Computed values

compound	space group	system	method	remark	result
baddeleyite-type hafnia	-	interstitial hydrogen paired with interstitial fluorine, charge -1, spin 1/2, about C1 symmetry, nucleus: Hf with 7 O at 2.04 to 2.25 Å, 5.67 Å from the atom with the most spin	r²SCAN on HSE06 geometries	hardly checked against measurements for such a metal; this charge is never the stable one; the orbital term is left out, and may be large; the isotropic part lacks core polarization	¹⁷⁷Hf Fermi contact hyperfine interaction 14.5 MHz; ¹⁷⁷Hf dipolar HFC A<sub>dip</sub> (A∥ = A<sub>iso</sub> + 2A_dip) -0.33 MHz
gas-phase ion-pair formation e⁻ + GeMe2(OMe) → GeMe2⁺ + OCH3⁻ + e⁻	-	-	ωB97M-V//ωB97X-D3(BJ)	not checked against measurements	thermochemical onset at 0 K 8.94 eV
SiC	P63mc	In on Si's site at the triple Shockley stacking fault (5,3) on (0001), 4H polytype, Zhdanov numbers counted towards the Si face, charge -1, relative to its hexagonal site in the bulk on the polar fault's lower-energy side	r²SCAN (VASP)	not checked against measurements; uncertain by about 0.01 eV from the potential step across the fault	site energy at 0.9 Å from the fault center toward the anion face (cubic stacking) 0.144 eV; relative energy of the site with local hexagonal stacking 1.6 Å from the fault midplane on the cation-face side 0.059 eV; site energy at 3.5 Å from the fault center toward the anion face (cubic stacking) 0.215 eV; site energy at 4.1 Å from the fault center toward the cation face (cubic stacking) 0.102 eV; site energy at 13.5 Å from the fault center toward the anion face (cubic stacking) 0.286 eV
partially I-substituted Si(100)-(2×1):H (one H per dimer atom, 6.8 H nm⁻² exchanged for I)	-	surface unit cell of 1.18 nm²	HSE06//r²SCAN+rVV10	r2SCAN+rVV10 missed its lab check on level shifts	HOMO level of the slab's upper half relative to vacuum -5.81 eV; LUMO energy of the top half of the slab with respect to the vacuum level -4.21 eV
C	Fd-3m	in shear on (001) along [110], other stresses relaxed	DFT (r2SCAN)	-	volumetric strain at a shear strain of 1.4% 0.0 %; volumetric strain at a shear strain of 3.5% 0.1 %; volumetric strain at a shear strain of 7% 0.4 %; volumetric strain at a shear strain of 10.5% 1.0 %; volumetric strain at a shear strain of 14% 1.8 %; volumetric strain at a shear strain of 17.5% 3.0 %
amorphous InGaO_x (In/Ga = 1/1)	-	O atom (neighbours Ga at 1.84 Å (which has 4 O), Ga at 1.85 Å (4 O), In at 2.10 Å (6 O)), non-defective cell, melt-quench realization 4	HSE06 ΔSCF on r²SCAN geometries	not checked against measurements; a learned potential made the glass	ΔE<sub>B</sub>(O 1s) with respect to the pristine-film O average 0.25 eV
amorphous In-Ga-Zn oxide (In:Ga:Zn = 2:1:3)	-	In atom (bonded to 5 O; 3.21 Å from the defect) at interstitial H (charge -1; as a hydroxyl; nearest metals Zn at 2.5 Å, Zn at 2.5 Å, Zn at 2.6 Å, In at 2.7 Å and In at 2.7 Å)	LAK on r²SCAN geometries	such values missed their lab check, which had only other elements; a learned potential made the glass; metals trap two of the electrons, and in HSE06 such forms are almost never as stable as charge +1; includes a lasting rearrangement of the glass	C_Q (e²qQ/h) of ¹¹⁵In 280 MHz
Cu2O(100) with 5.6 bridging OH per nm² (a model of copper's native oxide)	-	reaction Ru(tmm)(CO)3 → C7H5O3Ru* + H* (by C-H scission; Ru(tmm)(CO)3 = tricarbonyl(trimethylenemethane)ruthenium), 1.43 nm² cell, gas at 10 Pa	transition-state theory on HSE06-D3(BJ)//r²SCAN+rVV10	r2SCAN+rVV10 missed its lab check on sticking probabilities; a lower path may exist; with estimated vibrations	log10 of the rate constant from the adsorbed state in s⁻¹ at 250 °C -2.7